Computed values

BeCd<sub>4</sub>Te<sub>5</sub> (I-4)
functional: r2SCAN+rVV10
distance to the next valence band: 0.00 eV

Ba<sub>3</sub>BiSb (P2<sub>1</sub>/c)
functional: r2SCAN+rVV10
distance to the next valence band: 0.00 eV